Calculated properties

amorphous Al2O3 with 7.2 OH groups/nm², N atom (bonded to 2 C and Si, and to Al of the surface) of intact adsorbed trimethyl(pyrrolidino)silane, adsorbate coverage of 0.90 per nm² by PBEsol ΔSCF on r²SCAN+rVV10 geometries (remark: not checked against measurements; one small patch, and a learned potential made the glass; the surface is metastable, as it has a lower form; a bond of the surface opens) -> core-level N 1s binding-energy shift (relative to N bonded to 2 C and Si in gaseous SiMe3(NC4H8)) 1.29 eV
gaseous PO2F, name: fluorodioxophosphorus by ωB97M-V//ωB97X-D3(BJ) -> change in cation energy upon geometry optimization from the neutral structure -0.36 eV, anion relaxation energy (E_relaxed − E_neutral geometry) -1.27 eV
V_O point defect at the 180° DW on (010) in o-HfO2 (Pca2_1), tetragonal order parameter reversed, polar layers unshifted, local Pbca symmetry, defect charge +2, position (0.25, 0.75, 0.25) in the nonpolar reference cell, O site with CN = 3, one defect per 53 Å² of DW by HSE06 on r²SCAN+rVV10 geometries (remark: not checked against measurements; uncorrected for its images' field, which can attract the wall) -> binding energy of the defect to the domain wall, positive for attraction -0.005 eV, magnitude of the defect energy difference between the two domains 0.003 eV
SiCl3CH3 adsorbed on Si-terminated Mo3Si(110) by r²SCAN+rVV10//rev-vdW-DF2 (remark: the same calculation in rev-vdW-DF2 missed its lab check on binding energies) -> harmonic free energy of adsorption at 10 Pa and 200 °C 0.70 eV, harmonic free energy of adsorption at 10 Pa and 300 °C 0.94 eV, harmonic free energy of adsorption at 10 Pa and 400 °C 1.17 eV
the reaction RuCl(CO)2* → Ru(CO)2* + Cl* on Ru/Si-terminated CsCl-type RuSi(110) by rev-vdW-DF2 (remark: this method missed its lab check; the saddle is mainly another motion than the bond's breaking) -> activation energy from the adsorbed reactant 0.35 eV
gaseous SiMe3(OPh), name: trimethyl(phenoxy)silane by PBE0-D3(BJ)//ωB97X-D3(BJ) (remark: not checked against measurements) -> ionization energy without geometry relaxation 8.41 eV, adiabatic ionization potential 7.76 eV
Ti4 cluster on Ti(0001), most stable cluster geometry obtained, surface reaction not included by r²SCAN+rVV10 (remark: this method missed its lab check; the slab's magnetism may be an artefact; a cluster changed between flat and heaped in this method) -> average adatom–adatom binding energy per atom of the cluster, isolated-adatom reference (positive = attractive) 0.11 eV, single-atom removal energy, referenced to an isolated adatom on the surface 0.18 eV, E/atom above the bulk metal 0.57 eV, E_bind per atom, free-atom reference (positive = stable) 4.31 eV, dissociation energy into adsorbed 2-atom and 2-atom clusters 0.42 eV
a-Si3N4 surface at coverages of 4.3 nm⁻² for NH2 and 4.3 nm⁻² for NH, Si atom (bonded to 3 Cl and Si) of intact adsorbed Si2Cl6, adsorbate coverage of 0.86 per nm² by r²SCAN on r²SCAN+rVV10 geometries (remark: one small patch, and a learned potential made the glass; the surface is metastable, as it has a lower form) -> Bader atomic charge q(Si) in the electronic ground state 2.02 e, Bader charge on core-ionised Si, counting the hole's positive charge 1.36 e, core-hole-induced increase in the adsorbate's Bader electron count (overestimates CT) 0.13